Calculated properties

compound; space group; case; theory; result
CuInSnS4; P4322; -; DD-r2SCANH with spin-orbit coupling; excess of the smallest direct bandgap over the fundamental bandgap at the DD-r2SCANH level 0.14 eV
triclinic ordered Sb₂Se₂.₆₂₅S₀.₃₇₅; No. 2; point defect Liᵢ; r2SCAN+rVV10, against HSE06's band edges; "donor level below the CBM 0.13 eV; acceptor energy level E_A measured from the top of the valence band 1.34 eV; depth of the defect's deepest level from the nearer band edge 0.13 eV"
orthorhombic GeScSe₃; No. 36; -; r2SCAN+rVV10; formation enthalpy -1.03 eV/atom
omega-tungsten diboride; -; (101̄2) slab; PBEsol; surface energy σ 2.70 J m-2
monoclinic AlLa₅O₁₃Si₂; No. 6; -; r2SCAN; K_0 129 GPa
L12 Fe₃Ga; No. 221; -; r2SCAN; "density 8.16 g/cm³; energy relative to the most stable decomposition products -26 meV atom⁻¹; atomisation energy per atom 4.33 eV/atom; total DOS at the Fermi energy 0.39 per eV per atom"
tetragonal CoCuFe₂Pt₄; No. 99; (103) slab; r2SCAN; surface energy σ 1.94 J m-2
tetragonal LaSb (lanthanum antimonide); No. 123; (112) slab; BEEF-vdW, on RPBE's structures; BEEF-vdW oxygen adsorption energy E_ads -1.62 eV